Calculated properties

Formula	Functional	Transition-state energy referenced to the vapour-phase reactant [eV]
dissociation of adsorbed Al(CH2CHCH2)I2 into adsorbed Al(CH2CHCH2)I and I on the Al/Ni-terminated NiAl(110) surface	RPBE//rev-vdW-DF2	-0.67